* tetragonal ordered In0.8Ga0.2As (I-4, No. 82), (100) facet, thickness t = 19.0 Å: MS0 calculated band gap 0.87 eV [expt.: In0.8Ga0.2As (alloy, F-43m): band gap = 0.51 eV (film, 300 K, direct; epitaxial single crystal on (100) GaAs, n = 1e17-1e18 cm-3, electroreflectance)]
* cubic Hf4Ir3RhAs4 (P-43m, No. 215): DFT-LDA formation energy -0.91 eV per atom
* CaY2Ru, (110) slab, slab thickness of about 10 Å, indexed in the ordered cell, Ca atoms nearest the surface replaced with Ba: DFT-LDA density of states within about 0.2 eV of the Fermi level 1.068 states/eV per atom
* cubic AuCu4Sn (F-43m, No. 216): r2SCAN+D3(BJ) density of states within about 0.4 eV of the Fermi level 0.352 states/eV per atom
* MoSn5 (I4/mcm): PET-OMat-S (machine-learned potential) shear modulus (Hill average) 37.61 GPa, Young's modulus (Hill average) 96.48 GPa, elastic constant C11 134.4 GPa, elastic constant C12 34.17 GPa, elastic constant C13 46.93 GPa, elastic constant C33 142.9 GPa
* tetragonal TaPt2 (I4/mmm, No. 139), (001) facet, thickness t = 8.4 Å: r2SCAN+SOC surface energy 2.49 J/m²
* hexagonal Ca3BPO3 (P6_3/mmc, No. 194), Ni_B center, 1 out of 6: r²SCAN calculated widest gap near the Fermi level 1.806 eV, calculated gap between filled and empty levels 0.000 eV
* Hf4Ru3Ir, (100) slab, approximately 11 Å thick, {110} in cubic notation, with iron replacing the outermost ruthenium: GGA-PBEsol calculated band gap 0.00 eV
* OsBiSe (P21/c), (010) surface, 9.6 Å film: HISS calculated band gap 0.00 eV
* Ca2CdI6 (P-31m), sheet, 1 layer: r2SCAN+rVV10 cleavage energy 0.17 J/m²
* rhombohedral BiInNi2O6 (R3, No. 146), V_In^{0} center, relative to the pure elements, supercell of 40 atoms: GGA-PBEsol (remark: doubtful: the cells may be in different spin or electronic states, so their differences needn't come from the stated change) formation energy 4.42 eV
* cubic PtAu7 (Fm-3m, No. 225), Au_i^{0} center, calculated in a cell of 32 atoms: r²SCAN largest shift of a host atom 0.578 Å